DFT results

Within r2SCAN+rVV10, the etch step (*Ge)2(*GeH)Ge(CH3) + HCl(g) → (*Ge)2GeCl(CH3) + *GeH2 (HCl breaking the Ge-Ge dimer bond) on dimerized Ge(100)-(2×1) with one terminal Ge-H bond per dimer atom (simulation cell of 1.28 nm²) is found to have a zero-point correction to the activation barrier (from the adsorbed state) of -0.07 eV, a zero-point correction to the transition-state energy (relative to the separated reactants) of -0.04 eV, a zero-point correction to the adsorption energy before reaction of 0.02 eV and a zero-point correction to the reaction energy (from the separated reactants to the product) of 0.06 eV.